Relaxed structures from a DFT study of NO adsorbed on Ge(100)-(2×1), with one OH and one H on each dimer, and every OH on the same side of the row

They can include metastable forms and reference structures, such as a clean host or a free molecule. Learned potentials proposed many of the starting structures, and made any amorphous part.

A slab (Ge56H24NO5, net moment 1 μB), relaxed in r2SCAN+rVV10 with the first 32 atoms held:
86
Lattice="11.3135 0 0 0 11.3135 0 0 0 28" pbc="T T F"
H 3.679 0.85 5.012
H 9.329 0.845 5
H 4.81 1.982 5.005
H 10.466 1.981 5.005
H 0.845 3.673 5
H 6.507 3.678 5.011
H 1.98 4.81 5.005
H 7.639 4.811 5.005
H 3.673 6.502 5
H 9.335 6.507 5.012
H 4.809 7.638 5.005
H 10.467 7.639 5.005
H 0.85 9.335 5.012
H 6.502 9.33 5
H 1.982 10.467 5.005
H 7.637 10.466 5.005
Ge 2.828 0 5.94
Ge 8.485 0 5.94
Ge 0 2.828 5.94
Ge 5.657 2.828 5.94
Ge 2.828 5.657 5.94
Ge 8.485 5.657 5.94
Ge 0 8.485 5.94
Ge 5.657 8.485 5.94
Ge 1.414 1.414 7.354
Ge 7.071 1.414 7.354
Ge 4.243 4.243 7.354
Ge 9.899 4.243 7.354
Ge 1.414 7.071 7.354
Ge 7.071 7.071 7.354
Ge 4.243 9.899 7.354
Ge 9.899 9.899 7.354
Ge 11.294 0.022 8.761
Ge 2.806 2.848 8.761
Ge 8.508 2.813 8.759
Ge 0.016 5.634 8.758
Ge 5.637 5.679 8.761
Ge 2.854 8.469 8.76
Ge 8.462 8.505 8.761
Ge 5.671 11.289 8.759
Ge 4.236 1.408 10.093
Ge 7.082 4.255 10.092
Ge 9.894 7.065 10.09
Ge 1.427 9.91 10.092
Ge 9.9 1.418 10.248
Ge 1.408 4.24 10.248
Ge 4.247 7.076 10.251
Ge 7.057 9.89 10.25
Ge 5.681 2.81 11.433
Ge 0.025 8.466 11.431
Ge 2.825 0.009 11.49
Ge 8.478 5.672 11.485
Ge 11.309 2.832 11.716
Ge 2.824 5.661 11.69
Ge 5.651 8.482 11.731
Ge 8.476 11.312 11.683
Ge 4.326 4.163 12.943
Ge 9.979 9.82 12.934
Ge 1.469 1.353 13.05
Ge 7.004 1.478 13.006
Ge 9.822 4.318 13.017
Ge 1.348 7.141 13.011
Ge 4.16 9.968 13.039
Ge 7.133 7.008 13.065
Ge 3.395 2.322 14.234
Ge 6.18 5.083 14.245
Ge 9.065 7.979 14.238
Ge 0.498 10.761 14.244
Ge 5.146 0.519 14.276
Ge 7.974 3.328 14.275
Ge 10.807 6.168 14.274
Ge 2.289 9.003 14.287
N 5.468 8.217 15.602
H 5.515 0.183 15.73
H 8.331 2.959 15.723
H 11.175 5.816 15.724
H 2.612 8.642 15.743
O 3.126 3.027 15.875
O 5.683 5.527 15.921
O 8.831 8.713 15.871
O 11.308 11.232 15.902
H 4.963 4.955 16.214
H 10.62 10.631 16.219
H 2.633 2.434 16.453
H 8.342 8.143 16.474
O 5.724 8.565 16.665

A slab (Ge56H24NO5, net moment 1 μB), relaxed in r2SCAN+rVV10 with the first 32 atoms held:
86
Lattice="11.3135 0 0 0 11.3135 0 0 0 28" pbc="T T F"
H 3.679 0.85 5.012
H 9.329 0.845 5
H 4.81 1.982 5.005
H 10.466 1.981 5.005
H 0.845 3.673 5
H 6.507 3.678 5.011
H 1.98 4.81 5.005
H 7.639 4.811 5.005
H 3.673 6.502 5
H 9.335 6.507 5.012
H 4.809 7.638 5.005
H 10.467 7.639 5.005
H 0.85 9.335 5.012
H 6.502 9.33 5
H 1.982 10.467 5.005
H 7.637 10.466 5.005
Ge 2.828 0 5.94
Ge 8.485 0 5.94
Ge 0 2.828 5.94
Ge 5.657 2.828 5.94
Ge 2.828 5.657 5.94
Ge 8.485 5.657 5.94
Ge 0 8.485 5.94
Ge 5.657 8.485 5.94
Ge 1.414 1.414 7.354
Ge 7.071 1.414 7.354
Ge 4.243 4.243 7.354
Ge 9.899 4.243 7.354
Ge 1.414 7.071 7.354
Ge 7.071 7.071 7.354
Ge 4.243 9.899 7.354
Ge 9.899 9.899 7.354
Ge 11.291 0.019 8.761
Ge 8.498 2.805 8.76
Ge 2.809 2.851 8.76
Ge 0.026 5.642 8.759
Ge 5.634 5.677 8.761
Ge 2.844 8.459 8.759
Ge 8.465 8.507 8.76
Ge 5.681 11.299 8.76
Ge 4.254 1.428 10.093
Ge 7.062 4.236 10.094
Ge 9.911 7.082 10.09
Ge 1.407 9.891 10.091
Ge 9.891 1.409 10.247
Ge 1.419 4.248 10.25
Ge 7.073 9.903 10.248
Ge 4.233 7.063 10.251
Ge 8.512 5.637 11.429
Ge 2.856 11.29 11.429
Ge 5.647 2.842 11.494
Ge 11.309 8.495 11.488
Ge 8.481 0 11.719
Ge 11.309 2.831 11.684
Ge 2.825 5.656 11.73
Ge 5.652 8.483 11.686
Ge 1.499 1.332 12.93
Ge 7.158 6.989 12.936
Ge 6.995 1.487 13.022
Ge 9.834 4.309 13.006
Ge 1.333 7.143 13.029
Ge 4.179 9.963 13.007
Ge 4.303 4.182 13.076
Ge 9.958 9.837 13.055
Ge 3.34 2.251 14.249
Ge 6.246 5.15 14.243
Ge 8.993 7.926 14.249
Ge 0.577 10.807 14.23
Ge 5.144 0.501 14.278
Ge 7.983 3.337 14.272
Ge 10.786 6.165 14.28
Ge 2.321 8.999 14.272
H 5.499 0.132 15.726
H 8.354 2.99 15.722
H 11.129 5.789 15.729
H 2.686 8.664 15.727
O 0.328 0.214 15.87
O 2.802 2.666 15.916
O 6.035 5.861 15.886
O 8.491 8.392 15.909
O 2.741 5.718 16.032
H 2.109 2.057 16.205
H 7.81 7.786 16.229
H 5.433 5.34 16.434
H 11.168 10.936 16.465
N 3.266 5.157 16.883

A slab (Ge56H24NO5, net moment 1 μB), relaxed in r2SCAN+rVV10 with the first 32 atoms held:
86
Lattice="11.3135 0 0 0 11.3135 0 0 0 28" pbc="T T F"
H 3.679 0.85 5.012
H 9.329 0.845 5
H 4.81 1.982 5.005
H 10.466 1.981 5.005
H 0.845 3.673 5
H 6.507 3.678 5.011
H 1.98 4.81 5.005
H 7.639 4.811 5.005
H 3.673 6.502 5
H 9.335 6.507 5.012
H 4.809 7.638 5.005
H 10.467 7.639 5.005
H 0.85 9.335 5.012
H 6.502 9.33 5
H 1.982 10.467 5.005
H 7.637 10.466 5.005
Ge 2.828 0 5.94
Ge 8.485 0 5.94
Ge 0 2.828 5.94
Ge 5.657 2.828 5.94
Ge 2.828 5.657 5.94
Ge 8.485 5.657 5.94
Ge 0 8.485 5.94
Ge 5.657 8.485 5.94
Ge 1.414 1.414 7.354
Ge 7.071 1.414 7.354
Ge 4.243 4.243 7.354
Ge 9.899 4.243 7.354
Ge 1.414 7.071 7.354
Ge 7.071 7.071 7.354
Ge 4.243 9.899 7.354
Ge 9.899 9.899 7.354
Ge 11.29 0.02 8.76
Ge 8.499 2.803 8.76
Ge 2.809 2.851 8.761
Ge 0.028 5.641 8.759
Ge 5.635 5.675 8.761
Ge 2.842 8.46 8.759
Ge 8.465 8.508 8.761
Ge 5.681 11.302 8.761
Ge 4.255 1.431 10.097
Ge 7.062 4.233 10.093
Ge 9.914 7.083 10.088
Ge 1.404 9.892 10.091
Ge 9.891 1.408 10.25
Ge 4.233 7.061 10.247
Ge 7.075 9.908 10.248
Ge 1.418 4.246 10.252
Ge 8.519 5.63 11.421
Ge 2.855 11.29 11.426
Ge 5.647 2.848 11.502
Ge 11.304 8.499 11.491
Ge 8.482 0.003 11.727
Ge 11.308 2.828 11.689
Ge 2.825 5.654 11.728
Ge 5.653 8.484 11.675
Ge 1.501 1.33 12.932
Ge 7.163 6.989 12.91
Ge 6.991 1.49 13.032
Ge 9.833 4.308 13.012
Ge 1.332 7.142 13.022
Ge 4.18 9.96 12.997
Ge 4.302 4.187 13.088
Ge 9.955 9.837 13.069
Ge 3.344 2.248 14.248
Ge 6.247 5.173 14.243
Ge 8.983 7.917 14.249
Ge 0.586 10.803 14.234
Ge 5.14 0.49 14.276
Ge 7.975 3.346 14.285
Ge 10.79 6.167 14.28
Ge 2.328 8.993 14.268
H 5.491 0.092 15.716
H 8.351 3 15.736
H 11.151 5.793 15.725
H 2.697 8.649 15.72
O 6.057 5.987 15.845
O 0.355 0.213 15.876
O 2.796 2.667 15.917
O 8.436 8.333 15.906
H 2.126 2.033 16.208
H 7.717 7.737 16.161
H 5.673 5.42 16.524
H 11.221 10.928 16.484
N 5.208 2.843 16.907
O 5.156 3.708 17.661

A slab (Ge56H24NO5, net moment 1 μB), relaxed in r2SCAN+rVV10 with the first 32 atoms held:
86
Lattice="11.3135 0 0 0 11.3135 0 0 0 28" pbc="T T F"
H 3.679 0.85 5.012
H 9.329 0.845 5
H 4.81 1.982 5.005
H 10.466 1.981 5.005
H 0.845 3.673 5
H 6.507 3.678 5.011
H 1.98 4.81 5.005
H 7.639 4.811 5.005
H 3.673 6.502 5
H 9.335 6.507 5.012
H 4.809 7.638 5.005
H 10.467 7.639 5.005
H 0.85 9.335 5.012
H 6.502 9.33 5
H 1.982 10.467 5.005
H 7.637 10.466 5.005
Ge 2.828 0 5.94
Ge 8.485 0 5.94
Ge 0 2.828 5.94
Ge 5.657 2.828 5.94
Ge 2.828 5.657 5.94
Ge 8.485 5.657 5.94
Ge 0 8.485 5.94
Ge 5.657 8.485 5.94
Ge 1.414 1.414 7.354
Ge 7.071 1.414 7.354
Ge 4.243 4.243 7.354
Ge 9.899 4.243 7.354
Ge 1.414 7.071 7.354
Ge 7.071 7.071 7.354
Ge 4.243 9.899 7.354
Ge 9.899 9.899 7.354
Ge 11.307 0.016 8.758
Ge 8.496 2.817 8.76
Ge 2.805 2.851 8.761
Ge 0.018 5.63 8.759
Ge 5.641 5.67 8.766
Ge 2.85 8.478 8.755
Ge 8.463 8.502 8.76
Ge 5.674 11.288 8.763
Ge 4.237 1.413 10.093
Ge 7.06 4.232 10.124
Ge 9.892 7.059 10.088
Ge 1.436 9.912 10.11
Ge 9.907 1.421 10.215
Ge 4.247 7.087 10.227
Ge 7.065 9.89 10.25
Ge 1.415 4.244 10.253
Ge 0.025 8.459 11.432
Ge 2.843 0.025 11.507
Ge 5.643 2.791 11.492
Ge 8.479 5.659 11.483
Ge 11.29 2.83 11.694
Ge 2.836 5.688 11.673
Ge 5.65 8.476 11.718
Ge 8.51 11.311 11.655
Ge 9.978 9.805 12.932
Ge 1.409 1.316 13.024
Ge 7.055 1.459 12.991
Ge 4.311 4.218 12.968
Ge 9.823 4.312 13.02
Ge 1.347 7.137 13.009
Ge 4.157 9.956 13.038
Ge 7.128 6.993 13.053
Ge 9.057 7.96 14.227
Ge 3.005 2.642 14.289
Ge 7.987 3.309 14.279
Ge 6.209 5.074 14.272
Ge 10.814 6.158 14.276
Ge 2.295 8.986 14.295
Ge 0.483 10.729 14.271
Ge 5.491 0.201 14.38
N 4.425 1.634 15.129
H 6.155 10.896 15.616
H 8.358 2.943 15.721
O 2.196 3.436 15.66
H 11.174 5.815 15.727
H 2.663 8.608 15.736
O 8.778 8.675 15.861
O 11.259 11.174 15.917
O 5.043 2.348 16.007
O 5.818 5.554 15.957
H 10.557 10.575 16.206
H 2.845 3.604 16.355
H 8.309 8.072 16.449
H 5.59 4.758 16.456

A slab (Ge56H24NO5, net moment 1 μB), relaxed in r2SCAN+rVV10 with the first 32 atoms held:
86
Lattice="11.3135 0 0 0 11.3135 0 0 0 28" pbc="T T F"
H 3.679 0.85 5.012
H 9.329 0.845 5
H 4.81 1.982 5.005
H 10.466 1.981 5.005
H 0.845 3.673 5
H 6.507 3.678 5.011
H 1.98 4.81 5.005
H 7.639 4.811 5.005
H 3.673 6.502 5
H 9.335 6.507 5.012
H 4.809 7.638 5.005
H 10.467 7.639 5.005
H 0.85 9.335 5.012
H 6.502 9.33 5
H 1.982 10.467 5.005
H 7.637 10.466 5.005
Ge 2.828 0 5.94
Ge 8.485 0 5.94
Ge 0 2.828 5.94
Ge 5.657 2.828 5.94
Ge 2.828 5.657 5.94
Ge 8.485 5.657 5.94
Ge 0 8.485 5.94
Ge 5.657 8.485 5.94
Ge 1.414 1.414 7.354
Ge 7.071 1.414 7.354
Ge 4.243 4.243 7.354
Ge 9.899 4.243 7.354
Ge 1.414 7.071 7.354
Ge 7.071 7.071 7.354
Ge 4.243 9.899 7.354
Ge 9.899 9.899 7.354
Ge 11.291 0.02 8.76
Ge 8.498 2.805 8.76
Ge 2.809 2.851 8.761
Ge 0.026 5.642 8.759
Ge 5.634 5.677 8.761
Ge 2.844 8.459 8.759
Ge 8.465 8.507 8.76
Ge 5.681 11.299 8.76
Ge 4.255 1.428 10.093
Ge 7.062 4.236 10.094
Ge 9.911 7.082 10.09
Ge 1.407 9.891 10.091
Ge 9.891 1.409 10.248
Ge 7.073 9.903 10.248
Ge 1.42 4.248 10.25
Ge 4.233 7.062 10.251
Ge 8.513 5.636 11.428
Ge 2.857 11.29 11.428
Ge 5.647 2.843 11.495
Ge 11.307 8.496 11.488
Ge 8.481 0 11.72
Ge 11.309 2.831 11.684
Ge 2.825 5.655 11.731
Ge 5.653 8.483 11.685
Ge 1.5 1.331 12.929
Ge 7.159 6.989 12.932
Ge 6.995 1.487 13.022
Ge 9.835 4.309 13.006
Ge 1.332 7.143 13.027
Ge 4.179 9.963 13.006
Ge 4.302 4.182 13.079
Ge 9.957 9.837 13.058
Ge 6.247 5.152 14.244
Ge 8.992 7.924 14.249
Ge 0.578 10.808 14.23
Ge 5.144 0.5 14.278
Ge 3.339 2.248 14.25
Ge 7.984 3.337 14.273
Ge 10.787 6.166 14.279
Ge 2.321 8.999 14.272
H 5.498 0.129 15.726
H 8.355 2.988 15.723
H 11.131 5.79 15.728
H 2.688 8.664 15.726
O 0.333 0.218 15.868
O 2.802 2.654 15.92
O 6.044 5.875 15.883
O 8.483 8.38 15.909
O 2.754 5.697 15.961
H 2.103 2.049 16.201
H 7.8 7.772 16.221
H 5.464 5.347 16.448
H 11.179 10.941 16.469
N 3.257 5.167 16.845

A slab (Ge56H24NO5, net moment 1 μB), relaxed in r2SCAN+rVV10 with the first 32 atoms held:
86
Lattice="11.3135 0 0 0 11.3135 0 0 0 28" pbc="T T F"
H 3.679 0.85 5.012
H 9.329 0.845 5
H 4.81 1.982 5.005
H 10.466 1.981 5.005
H 0.845 3.673 5
H 6.507 3.678 5.011
H 1.98 4.81 5.005
H 7.639 4.811 5.005
H 3.673 6.502 5
H 9.335 6.507 5.012
H 4.809 7.638 5.005
H 10.467 7.639 5.005
H 0.85 9.335 5.012
H 6.502 9.33 5
H 1.982 10.467 5.005
H 7.637 10.466 5.005
Ge 2.828 0 5.94
Ge 8.485 0 5.94
Ge 0 2.828 5.94
Ge 5.657 2.828 5.94
Ge 2.828 5.657 5.94
Ge 8.485 5.657 5.94
Ge 0 8.485 5.94
Ge 5.657 8.485 5.94
Ge 1.414 1.414 7.354
Ge 7.071 1.414 7.354
Ge 4.243 4.243 7.354
Ge 9.899 4.243 7.354
Ge 1.414 7.071 7.354
Ge 7.071 7.071 7.354
Ge 4.243 9.899 7.354
Ge 9.899 9.899 7.354
Ge 11.292 0.019 8.76
Ge 2.821 2.845 8.761
Ge 8.502 2.806 8.761
Ge 0.012 5.643 8.76
Ge 5.632 5.681 8.763
Ge 2.848 8.46 8.758
Ge 8.47 8.494 8.762
Ge 5.677 11.307 8.758
Ge 4.269 1.435 10.117
Ge 7.063 4.241 10.094
Ge 9.892 7.061 10.121
Ge 1.414 9.893 10.085
Ge 9.894 1.41 10.247
Ge 1.418 4.247 10.223
Ge 7.07 9.9 10.221
Ge 4.235 7.068 10.256
Ge 2.854 11.295 11.435
Ge 5.676 2.862 11.521
Ge 8.473 5.62 11.488
Ge 0.004 8.487 11.472
Ge 0.015 2.833 11.669
Ge 2.804 5.653 11.703
Ge 5.653 8.51 11.679
Ge 8.476 11.295 11.69
Ge 1.502 1.335 12.939
Ge 7 1.448 13.019
Ge 4.262 4.178 13.047
Ge 9.866 4.301 13.012
Ge 7.149 7.043 12.97
Ge 1.335 7.144 13.022
Ge 9.971 9.836 13.019
Ge 4.173 9.973 13.014
Ge 0.57 10.802 14.222
Ge 5.132 0.508 14.295
Ge 3.329 2.265 14.27
Ge 5.905 5.461 14.338
Ge 10.799 6.17 14.291
Ge 9.027 7.955 14.257
Ge 2.322 8.995 14.278
Ge 8.334 2.977 14.384
N 7.114 4.216 15.205
H 9.003 2.313 15.591
H 5.504 0.129 15.734
H 11.161 5.801 15.736
H 2.681 8.649 15.728
O 5.289 6.289 15.783
O 0.269 0.19 15.855
O 2.793 2.728 15.912
O 8.606 8.528 15.905
H 2.114 2.118 16.227
H 7.931 7.974 16.314
H 11.084 10.91 16.428
O 7.029 4.215 16.481
H 5.542 5.724 16.534
